| Formula | System | Theory | Remark | Overall barrier (largest rise from any state to a later one, desorption included) [eV] |
|---|---|---|---|---|
| hydroxylated α-cristobalite SiO₂(101) with 4.9 single silanols per nm² | reaction O-MoCl4* + AlEt3 → O-MoEtCl3* + AlEt2Cl (ligand swap with a co-reactant; following O-H* + MoCl5 → O-MoCl4* + HCl; the grafted Mo is bonded to one O of the surface), 1.63 nm² simulation cell | rev-vdW-DF2//r2SCAN+rVV10 | not checked against measurements; no saddle was found; the barrier from the intact adsorbed state is unknown | 1.16 |
| Si(111):H | reaction SiH3(g) + H* → SiH4(g) (abstraction by a radical) at a surface Si atom, computational cell spanning 1.15 nm^2 | HSE06-D3(BJ)//r2SCAN+rVV10 with a CCSD(T) cluster correction | r2SCAN+rVV10 missed its lab check on barriers; no saddle was found | 0.18 |